DFT results

We ran HSE06 hybrid DFT on the neutral Se self-interstitial (Seᵢ) in Ni₅PdSe₈ (I4̄m2, no. 119) (28-atom cell) and found that its DOS near EF (about ±0.4 eV) is 0.391 states/eV per atom.
We ran PET-OMat-S (machine-learned potential) on AuKO₂(100) (Cmcm, no. 63) (10.8 Å film) and found that its specific surface energy is 0.18 J m-2.
When Pd3Pt9Al4 (Amm2) is calculated with PET-OMat-S (machine-learned potential), the average volume per atom is 15.0 Å^3/atom.
We ran HSE06 hybrid DFT on Al₆Cu₂Ni₃Co (Amm2, no. 38) and found that its DOS near EF (about ±0.4 eV) is 0.275 states/eV per atom.
We ran DFT (PBEsol) on Rh₈W₃Mo (Cm, no. 8) and found that its DOS near EF (about ±0.4 eV) is 0.726 states/eV per atom, its G_Hill is 160.7 GPa, its isotropic Young's modulus in the Voigt–Reuss–Hill (VRH) scheme is 412.0 GPa, its maximum zone-centre vibrational frequency of the computational cell is 269.1 1/cm, its mixing energy relative to MoRh₂ and WRh₂ in the Cmcm structure is -0.239 meV/atom and its Poisson's ratio νH in the Hill approximation is 0.282.
We ran DFT (PBEsol) on Gd2Co2BC3 (P1) and found that its average volume per atom is 12.2 Å^3/atom.
We ran DFT (PBEsol) on Rh₆PrLaB₄ (P6/mmm, no. 191) and found that its DOS near EF (about ±0.4 eV) is 0.969 states/eV per atom, its spin polarization near EF is 57.04 %, its maximum spin magnetic moment on a single atom is 1.808 μ_B and its mixing energy relative to PrRh₃B₂ and LaRh₃B₂ in the P6/mmm structure is 6.227 meV/atom.
We ran DFT (PBEsol) on a substitutional Au impurity at the Ni site (Au_Ni) (next to 4 Ni, 4 Pd and 4 Pt) in Ni₄Pd₂PtFe (Pmmm, no. 47) (1 in 16) and found that its a is 3.614 Å, its cell length b is 3.722 Å, its lattice parameter c is 7.426 Å, its ⟨dNN⟩ (dopant site, 12-fold coordination) is 2.699 Å and its relative change in mean atomic volume is 1.824 %.
When a substitutional Pt impurity at the Sn site (Pt_Sn) in SnZnAg₂S₄ (I4̄2m, no. 121) (1 in 4) is calculated with r2SCAN meta-GGA (remark: doubtful), the total magnetic moment per cell is 0.444 μ_B and the maximum spin magnetic moment on a single atom is 0.054 μ_B.
When Sc2HfIn (P4/mmm) is calculated with DFT (PBEsol), the Debye temperature from elastic wave velocities is 301.1 K.
As measured, Cs2ZrCl6 (Fm-3m) has a = 10.41 Å (J1_1 (K2PtCl6 type)). We ran r2SCAN meta-GGA on Cs2ZrCl6 (Fm-3m) and found that its a is 10.48 Å.
We ran HSE12s on PtNi₃ (P6₃/mmc, no. 194) (remark: doubtful: the cell isn't fully relaxed) and found that its average volume per atom is 13.2 Å^3/atom.
We ran r2SCAN+D3(BJ)-ATM on neutral interstitial Li (Liᵢ) in Al₇GaP₇As (Cm, no. 8) (32-atom cell, from the pure elements) and found that its defect formation enthalpy ΔHf is 0.45 eV.
When a substitutional Hg impurity at the Ga site (Hg_Ga) in GaInSe₃ (C2/m, no. 12) (1 in 6) is calculated with r2SCAN+D3(BJ) (remark: doubtful: the moment doesn't fit the electron count, so bands are partly filled on this k-mesh), the calculated largest Eg near the Fermi energy is 0.732 eV and the calculated occupied-unoccupied gap is 0.000 eV.
When BiTl₅Se₄(100) (C2/m, no. 12) (8.4 Å film) is calculated with HSE06 hybrid DFT, the specific surface energy is 0.06 J m-2.
When a neutral As-on-Ga antisite (site 3 of 3) in Ga3Al4P2As5 (R3m) (56-atom cell) is calculated with DFT-LDA, the calculated occupied-unoccupied gap is 0.111 eV.